optB88-vdW//rev-vdW-DF2 run on the reaction NH3* → NH2* + H* on Mo(110) precovered with 2.3 acac per nm², 1.75 nm² cell, acac: acetylacetonate (remark: the same calculation in rev-vdW-DF2 missed its lab check on clean surfaces' barriers; the layer has a lower arrangement that the search missed; any barrier to entering the layer is left out) finished: TS energy vs. gas-phase reactant = -0.06 eV
r2SCAN+rVV10//rev-vdW-DF2 run on reaction CO* → C* + O* on Al/Co-terminated CoAl(110) precovered with 6.6 O per nm², lateral cell area: 0.91 nm² (remark: the same calculation in rev-vdW-DF2 missed its lab check on clean surfaces' barriers; the energy of spin polarization is rev-vdW-DF2's; any barrier to entering the layer is left out; the slab's lower magnetic state isn't used) finished: TS energy vs. gas-phase reactant = -0.94 eV
optB88-vdW//rev-vdW-DF2 run on HCOOH* dissociation to HCO* + OH* on Ir(111) with 3.1 acac/nm² preadsorbed, 1.61 nm² cell, acac: acetylacetonate (remark: the same calculation in rev-vdW-DF2 missed its lab check on clean surfaces' barriers; the layer has a lower arrangement that the search missed; counts from the reactant's rearranged layer; the top may be too high, as its layer is in a higher form than the reactant's; the search may have missed a lower arrangement of the layer; any barrier to entering the layer is left out) finished: TS energy vs. gas-phase reactant = 0.24 eV
r2SCAN+rVV10//rev-vdW-DF2 run on elementary step NH3* ⟶ NH2* + H* on a Ru(10-15) surface precovered with 2,3-dimethylbutadiene at 1.2 nm⁻², 1.69 nm² cell, dmbd: 2,3-dimethylbutadiene (remark: the same calculation in rev-vdW-DF2 missed its lab check on clean surfaces' barriers; any barrier to entering the layer is left out) finished: TS energy vs. gas-phase reactant = -0.58 eV